Simulation summary

Fe6SiN2 in P-31m, at 15 GPa by SOGGA => magnetization M 0.83 μB/atom